First-principles data

- 2H-niobium disulfide [P6_3/mmc]: HSE06+D3(BJ) lowest optical phonon at the zone centre (negative if imaginary) 44.90 cm⁻¹
- monoclinic Na2CaCd2Te4 [C2/m]: DFT-r2SCAN lowest optical phonon at the zone centre (negative if imaginary) -32.23 cm⁻¹, mean electronic relative permittivity 5.857, long-wavelength refractive index (mean over directions) 2.420
- cubic TaRhGe [F-43m]: DFT-PBEsol lowest optical phonon at the zone centre (negative if imaginary) 183.8 cm⁻¹, mean electronic relative permittivity 19.32, long-wavelength refractive index (mean over directions) 4.396, birefringence (extraordinary less ordinary index) 0.000
- BaAu2SiTe3Se [P1], -0.8% uniaxial strain along [100]: DFT-PBEsol lowest optical phonon at the zone centre (negative if imaginary) 23.04 cm⁻¹
- SrAcGaO4 [I4mm]: DFT-r2SCAN lowest optical phonon at the zone centre (negative if imaginary) 97.32 cm⁻¹, mean electronic relative permittivity 4.084, long-wavelength refractive index (mean over directions) 2.021, birefringence (extraordinary less ordinary index) 0.010
- trigonal ZrSiC2 [P3m1], pressurized to 7.5 GPa: SOGGA11 lowest optical phonon at the zone centre (negative if imaginary) 169.8 cm⁻¹
- tetragonal TaRu2Al [I-4m2]: DFT-PBEsol lowest optical phonon at the zone centre (negative if imaginary) 138.8 cm⁻¹
- orthorhombic W4Pd [Fmmm]: DFT-r2SCAN lowest optical phonon at the zone centre (negative if imaginary) -61.56 cm⁻¹
- Mg2HgZnSe4 [P3m1]: DFT-PBEsol lowest optical phonon at the zone centre (negative if imaginary) 23.33 cm⁻¹
- monoclinic CoNi3Fe2 [P2/m]: SevenNet-l3i5 (machine-learned potential) lowest optical phonon at the zone centre (negative if imaginary) 89.34 cm⁻¹
- rhombohedral Al5N2P2As [R3m], uniaxial strain ∥ [1-100]: -3%: DFT-r2SCAN lowest optical phonon at the zone centre (negative if imaginary) 58.67 cm⁻¹
- trigonal Cd3Mg5S6Se2 [P3m1]: DFT-r2SCAN lowest optical phonon at the zone centre (negative if imaginary) 22.58 cm⁻¹
- monoclinic Ti2NbC [C2/m]: DFT-HSE06 lowest optical phonon at the zone centre (negative if imaginary) 53.03 cm⁻¹
- trigonal NaCaLaBr6 [P3]: DFT-HSE06 lowest optical phonon at the zone centre (negative if imaginary) 50.00 cm⁻¹
- orthorhombic Sc2SnO5 [Cmc2_1]: DFT-PBEsol lowest optical phonon at the zone centre (negative if imaginary) -125.2 cm⁻¹, mean electronic relative permittivity 5.035, long-wavelength refractive index (mean over directions) 2.244
- trigonal BaMgPd2Zn2 [P-3m1], under biaxial strain of +1% in the (11-20) plane, other dimensions fixed: DFT-r2SCAN lowest optical phonon at the zone centre (negative if imaginary) 56.76 cm⁻¹
- orthorhombic BeZnSeTe [Pmm2], uniaxial strain ∥ [001]: +1.2%: DFT-PBEsol lowest optical phonon at the zone centre (negative if imaginary) 81.36 cm⁻¹, mean lattice thermal conductivity at 300 K 19.18 W/(m K), mean lattice thermal conductivity at 300 K with a single isotope of each element 20.79 W/(m K)
- ScAlN2 [P4/mmm]: DFT-PBEsol lowest optical phonon at the zone centre (negative if imaginary) 191.9 cm⁻¹
- monoclinic PtPdS4 [P2_1/c]: r²SCAN+rVV10 lowest optical phonon at the zone centre (negative if imaginary) 12.28 cm⁻¹
- 2H-germanium, uniaxial strain ∥ [1-100]: +1%: vdW-DF3-opt2 lowest optical phonon at the zone centre (negative if imaginary) 37.20 cm⁻¹
- rhombohedral Zn2InGa3O8 [R-3m]: DFT-r2SCAN lowest optical phonon at the zone centre (negative if imaginary) 105.7 cm⁻¹, mean electronic relative permittivity 3.966, long-wavelength refractive index (mean over directions) 1.992, birefringence (extraordinary less ordinary index) 0.034
- cubic Cs2TiBr6 (cesium titanium(IV) bromide) [Fm-3m], lattice fixed to that of Cs2ZrBr6: DFT-r2SCAN lowest optical phonon at the zone centre (negative if imaginary) 32.89 cm⁻¹, mean electronic relative permittivity 3.371, long-wavelength refractive index (mean over directions) 1.836, birefringence (extraordinary less ordinary index) 0.000
- tetragonal TiTa2W [P4/mmm]: DFT (LDA) lowest optical phonon at the zone centre (negative if imaginary) 91.42 cm⁻¹
- tetragonal CdAs2 (cadmium diarsenide) [I4_122], uniaxial strain ∥ [001]: +0.8%: PET-OMAD-S (machine-learned potential) lowest optical phonon at the zone centre (negative if imaginary) 46.50 cm⁻¹